{"compound": "B3 magnesium selenide", "method": "PW91", "remark": "doubtful: it includes the strain energy of another functional's geometry", "E − E_rocksalt [meV atom⁻¹]": -15.40}